Computed values

compound & symmetry & functional & mean imaginary dielectric constant ε₂ due to interband transitions at wavelengths of 800 to 2500 nm \\
\hline
Ga$_7$Rb & R$\bar{3}$m & r2SCAN & 20 \\
SrPd3P & P4/nmm & r2SCAN & 23 \\
TiNi4Ga3 & P4/mmm & r2SCAN & 24 \\
SnRhS$_4$ & C2/m & r2SCAN+rVV10 & 10 \\
Co2Ni5Ir & Immm & r2SCAN & 58 \\
NiCo$_2$Sc$_3$ & P4/mmm & r2SCAN & 18 \\
In$_3$AgCu$_2$La$_3$ & P$\bar{6}$2m & r2SCAN & 37 \\
SrNi2Pt3 & P6/mmm & r2SCAN & 51 \\